DFT results

We ran LAK on r²SCAN geometries on a Ga atom (neighbours O at 1.80, 1.80, 1.87 and 1.88 Å; nearest metal Ga at 2.86 Å; 2.11 Å from the defect) at an O vacancy (charge +1; the missing O was bonded to 3 Ga; nearest metals Ga at 1.8 Å, Ga at 2.1 Å, Ga at 3.0 Å, Ga at 3.2 Å and Ga at 3.3 Å) in amorphous Ga2O3 (a-Ga2O3) (remark: not checked against measurements; a learned potential made the glass; the isotropic part lacks core polarization; this form is never the stable one in HSE06) and found that its ⁶⁹Ga isotropic HFC constant is -6.9 MHz, its ⁶⁹Ga principal hyperfine coupling (smallest in magnitude) is 3.5 MHz, its ⁶⁹Ga hyperfine coupling A_yy (intermediate-magnitude principal value) is -11.0 MHz and its ⁶⁹Ga HFC tensor principal value of greatest magnitude is -13.1 MHz.
When the reaction Ir(acac)(CO)2* + O* → Ir(CO)2* + CH3C(O)2CHC(CH3)O* on Ir(111) (acac: acetylacetonate) is calculated with rev-vdW-DF2 (remark: this method missed its lab check; the path may rise further; only an estimate, as no saddle converged), the ΔE‡ from the separately adsorbed reactants is 1.98 eV.
We ran transition-state theory on rev-vdW-DF2//r²SCAN+rVV10 on the ligand transfer F* + SiCl4 → Cl* + SiFCl3, which hands Cl to a top In atom (originally bonded to 3 O and 3 F) on fluorinated bixbyite In2O3(111), with 3.4 F per nm² (1.78 nm² cell) (remark: r2SCAN+rVV10 missed its lab check on barriers) and found that its log10 of the rate per vacant site in s⁻¹ for barrier crossing from the gas phase, 1 Torr and 150 °C is -5.8, its log10 of the rate per vacant site in s⁻¹ for barrier crossing from the gas phase, 1 Torr and 250 °C is -4.5, its log10 of the rate per vacant site in s⁻¹ for barrier crossing from the gas phase, 1 Torr and 350 °C is -3.6, its log10 of the unimolecular rate constant in s⁻¹ at 150 °C, adsorbed state to transition state is 1.5, its log10 of the unimolecular rate constant in s⁻¹ at 250 °C, adsorbed state to transition state is 3.4 and its log10 of the unimolecular rate constant in s⁻¹ at 350 °C, adsorbed state to transition state is 4.7.
When intact adsorbed HfF4 on hydroxylated α-Al2O3 (0001) facet with bridge-bonded OH at a surface concentration of 15.3/nm² (adsorbed at an areal density of 0.73/nm²) is calculated with r²SCAN on r²SCAN+rVV10 geometries, the change in vacuum level on adsorption (after minus before) is 2.02 eV.
We ran HSE06 ΔSCF on r²SCAN+rVV10 geometries on a C atom (bonded to 3 H and Al) of intact adsorbed AlHMe2 on clean Si(100)-p(2×2) with buckled dimers (adsorbed at an areal density of 0.85/nm²) (remark: its lab check passed, but had no case like this; at best metastable, as a reacted form is lower) and found that its C 1s binding energy (referenced to the vacuum level of the adsorbate-free surface, calibrated to one measured line) is 289.15 eV.
When the reaction CH3C(C)CHC(CH2)CH2* + O* → CH3C(C)CC(CH2)CH2* + OH* on Ru(10-15) is calculated with rev-vdW-DF2, the stretched C-H bond length in the TS geometry (bond breaking) is 1.43 Å, the d_TS(H-O), forming bond is 1.23 Å, the abs(ν_imag) at the TS, rigid slab is 1510 1/cm, the total net Bader charge of the adsorbed species in the TS geometry is -1.71 e and the ZPE correction to E_a,fwd is -0.17 eV.
We ran LAK on r²SCAN+rVV10 geometries on 2H-WSe2 (P63/mmc) with Nb on 2% of the W sites (3.2×10²⁰ cm⁻³) (bulk layered crystal, periodic array of neutral dopants, at the undoped r2SCAN+rVV10 lattice, no spin-orbit coupling) (remark: not checked against measurements; the sampled k-points may miss some valleys) and found that its valence band maximum relative to the Fermi level is 0.186 eV and its depth of E_F below the CB edge is 1.361 eV.
We ran r²SCAN+rVV10//rev-vdW-DF2 on the reaction Ta((CH3)3CN)N* → Ta((CH3)3CN)* + N* on N-terminated ε-TaN(10-11) (remark: this method puts whole depositions too far uphill) and found that its energy of reaction with all species adsorbed separately is 0.90 eV.
We ran r²SCAN+rVV10 on a full inhibitor layer of aniline (bound by aniline → C6H6N* + H*, opening a bond of the surface) on dehydrated amorphous SiO2 with 1.4 free OH groups per nm² and strained, exposed Si atoms (in-plane cell area 1.45 nm², areal density of 1.4 molecules/nm²) (remark: this method missed its lab check on layers' densities and losses; one more molecule would fit; one patch of a glass that a learned potential made; sensitive to the site; the layer with a gap isn't in its best packing; the slab has a lower form) and found that its ΔE for re-adding the most weakly bound molecule to the layer is -3.02 eV.
When Y in place of Hf paired with a vacancy of O at the 180° domain wall on (010) in polar orthorhombic (Pca21) HfO2 (with the tetragonal pattern kept and the polar layers in register, charge +1, defect at (0, 0, 0) and (0.25, -0.25, 0.25) of the non-polar parent's cell, 3-fold O site, one defect per 53 Å² of wall) is calculated with PBEsol on r²SCAN+rVV10 geometries (remark: not checked against measurements; uncorrected for its images' field, which can attract the wall), the absolute energy difference between the two domains is 0.070 eV.
When CCHCHO/Co(0001) is calculated with rev-vdW-DF2 (remark: this method missed its lab check), the formation energy referenced to gas-phase CH4, H2O and H2 is 3.54 eV.
We ran ωB97M-V//ωB97X-D3(BJ) on the gas-phase dissociation Ru(allyl)I⁺ → Ru(allyl)⁺ + I (remark: not checked against measurements; a ground state's spin is unsure) and found that its dissociation energy (T = 0 K) is 1.54 eV.
We ran r²SCAN+rVV10 on monoclinic (P21/c) ZrO2 with Mn on 6.25% of the cation sites and compensating vacancies on 3.12% of the O sites (stress-free, one quasi-random Zr30Mn2O62 cell) (remark: not checked against measurements) and found that its ΔE vs. Pca2_1 is -34.8 meV per formula unit.
We ran r²SCAN+rVV10//rev-vdW-DF2 on the (CH3)3CN adlayer on the Si-terminated (10-11) surface of hexagonal MoSi2 (1.07 nm² of surface per periodic cell) (remark: not checked against measurements) and found that its average formation energy per adsorbate at a coverage of 0.9 nm⁻², relative to gas-phase CH4, NH3 and H2 is 2.06 eV, its average formation energy per adsorbate at a coverage of 1.9 nm⁻², relative to gas-phase CH4, NH3 and H2 is 2.08 eV, its average formation energy per adsorbate at a coverage of 2.8 nm⁻², relative to gas-phase CH4, NH3 and H2 is 2.22 eV and its average formation energy per adsorbate at a coverage of 3.7 nm⁻², relative to gas-phase CH4, NH3 and H2 is 2.42 eV.
When zirconium substituting for hafnium in monoclinic HfO2 (#14) is calculated with r2SCAN (remark: this charge state isn't settled), the d_min(Zr–O), q = +1 is 2.05 Å and the Zr displacement from the ideal lattice site, charge state +1 is 0.06 Å.
When the Ruddlesden-Popper phase Sr4Ti3O10 ((001) film at -1% biaxial strain, space group Cmce, the ideal Ruddlesden-Popper cell's axes a ≤ b, single domain at 0 K and fixed strain) is calculated with LDA (remark: the same calculation in r2SCAN+rVV10 missed its lab check), the mean static dielectric constant ε_0 is 83.1, the total (electronic + ionic) out-of-plane dielectric constant is 40.0, the a-axis static dielectric constant is 105, the b-axis static dielectric constant is 105 and the static relative permittivity along the c axis is 40.0.
When a shorted metal-ferroelectric-metal structure of Pca2_1 Hf0.5Zr0.5O2(111) with Ru(0001) as top and bottom electrodes (6 cation planes thick, ordered alloy, hcp Ru strained to fit the film, abrupt single-domain model, polarization counted from cubic fluorite, with Y in place of all the outermost cations and 1/2 O removed for each outermost cation at its top interface, polarized toward the top interface, at the interface that the polarization points toward) is calculated with r²SCAN+rVV10 (remark: not checked against measurements; the film reconstructed here), the distance between the film's outermost cation plane and the first electrode plane is 2.89 Å, the buckling Δz of the first electrode plane is 0.09 Å, the electrode Bader charge (half nearest the interface) is -1.55 e/nm², the avg. Bader charge, outermost film O is -1.30 e and the maximum protrusion of film oxygen beyond the film's outermost cations is 1.08 Å.
We ran r2SCAN on an In atom (bonded to 5 O; 3.93 Å from the defect) at an O vacancy holding one H (charge -1; as H on metal; the missing O was bonded to 2 In, 1 Ga and 1 Zn; nearest metals Ga at 1.8 Å, In at 1.9 Å, Zn at 2.6 Å, In at 3.0 Å and Ga at 3.6 Å) in In-Ga-Zn oxide (amorphous, 1:3:2 metal atomic ratio) (remark: not checked against measurements; a learned potential made the glass; it may ionize in a larger cell; metals trap two of the electrons, and in HSE06 such forms are almost never as stable as charge +1; without the cell's charged background, about 0.2 eV higher per unit of positive charge; with the core hole its sign may differ) and found that its initial-state In 1s core-level binding energy shift relative to the In average in the defect-free film is 0.22 eV and its In 1s binding energy shift in the initial-state approximation, relative to the same atom without the defect is -0.10 eV.
We ran RPBE at r²SCAN's lattice on phosphorus substituting for silicon in 4H-SiC (#186) (polytype 4H, total charge Q = +1, local symmetry C_3v) and found that its average distance between the defect P atom and 4 neighboring C atoms is 1.823 Å.
When the SiH2Cl2/Si0.5Ge0.5(100) adsorption system, clean p(2×2) substrate with buckled dimers (coverage 0.82 per nm², reacted: split into SiH2Cl (on Ge) and Cl (on Si), 1 Si-Cl bond opened) is calculated with RPBE-D3//r²SCAN+rVV10 (remark: the same calculation in r2SCAN+rVV10 missed its lab check; one random arrangement of the alloy; other products may be lower), the reactive adsorption energy relative to the gas-phase molecule (negative = exothermic) is -1.67 eV.
When amorphous InGaZnO4 containing an O_i defect (site whose relaxed q = 0 state is a peroxy group, bonds in Å: first O to Ga 1.91 and In 2.63, second O to In 2.17 and 2.24) is calculated with DD-PBE0 (remark: a learned potential made the glass; not checked against measurements, and a related check on crystals missed; a single hole may be bound too weakly; one site in one model; includes a lasting rearrangement of the glass; a lower form of another sort isn't counted), the trap depth E_c − E_t (0/−) is 0.87 eV, the trap depth E_c − E_t (−/2−) is 2.05 eV, the trap level E_t − E_v (0/−) is 2.47 eV and the trap level E_t − E_v (−/2−) is 1.29 eV.
When substitutional magnesium in Ta (#229) is calculated with PBEsol + defect scattering theory, the dρ_0/dc (c → 0) is 4.99 μΩ cm per at.%.
When the gas-phase dissociative ionization e⁻ + Ru(CO)(PMe3) → Ru(PMe3) + CO⁺ + 2 e⁻ is calculated with PBE0-D3(BJ)//ωB97X-D3(BJ) (remark: not checked against measurements; a ground state's spin is unsure), the thermochemical onset at 0 K is 16.41 eV.
When SiCl(CH3)2/Ni(111) is calculated with r²SCAN+rVV10//rev-vdW-DF2 (remark: the same calculation in rev-vdW-DF2 missed its lab check), the reaction energy of formation from gaseous CH4, SiH4, HCl and H2 is -1.88 eV.